Calculated properties

Formula & Case & Method & Remark & net number of Rh atoms deposited per unit area per cycle at 200 °C [atoms/nm²] & net number of Rh atoms deposited per unit area per cycle at 300 °C [atoms/nm²] \\
\hline
thermal ALD of Rh on Rh(111) from Rh(EtCp)(CO)2, then HCHO & doses: 10 Pa for 2 s then 100 Pa for 10 s, with 5 s purges & a mean-field microkinetic model on rev-vdW-DF2 (worse than guessing on published processes) & this model missed its lab check; the model has no sink for the precursor's carbon, so any that stays limits growth; no growth of Rh, with solid C favoured; that may be false, as this functional puts deposition too far uphill & 0.054 & 0.050 \\